Formula & Method & Result \\
\hline
lanthanum nitride (100) on an yttrium scandate (100) substrate & r2SCAN+rVV10 with HSE06 band edges & hole barrier from LaN into YScO$_3$ 2.91 eV; electron barrier from YScO$_3$ into LaN -2.75 eV \\
cesium hexachlorostannate (100) on a strontium molybdate (001) substrate & r2SCAN+rVV10 with HSE06 band edges & hole barrier from Cs$_2$SnCl$_6$ into SrMoO$_4$ 0.79 eV; electron barrier from SrMoO$_4$ into Cs$_2$SnCl$_6$ -0.47 eV \\